crystal & system & functional & remark & lower limit of log10 of the uptake-rate ratio Mo(110)/SiO$_2$ at 150 °C & lower limit of log10 of the uptake-rate ratio Mo(110)/SiO$_2$ at 250 °C & lower limit of log10 of the uptake-rate ratio Mo(110)/SiO$_2$ at 350 °C & upper limit of log10(R_Mo(110)/R_SiO$_2$) for uptake at 150 °C & upper limit of log10(R_Mo(110)/R_SiO$_2$) for uptake at 250 °C & upper limit of log10(R_Mo(110)/R_SiO$_2$) for uptake at 350 °C \\
\hline
bare Mo(110) vs. a-SiO$_2$ (4.1 OH/nm²) & initial uptake of bis(ethylbenzene)molybdenum after the inhibitor butanal (100 Pa; a layer with a one-molecule gap in each cell wherever it stays), at 10 Pa precursor & transition-state theory on optB88-vdW//r2SCAN+rVV10 (no better than guessing on published processes) & r2SCAN+rVV10 missed its lab check on sticking probabilities; first steps on ideal surfaces, not a film's selectivity; one patch of a glass that a learned potential made; the limits are for a further step that takes 1 s or no time; the slab has a lower form; this approach missed its lab check on selectivity; uptake on Mo(110) may be too high; uptake on SiO2 is rough & -16.4 & -12.4 & -10.5 & -13.2 & -8.1 & -4.6 \\